DFT results

Calculations on RaSn3S4 (Pm) with r2SCAN+rVV10 yield an electron mass (along b) of 0.20 m_e, an electron mass (at 11° from the normal to the bc plane) of 0.32 m_e and an electron mass (at 11° from c) of 2.5 m_e.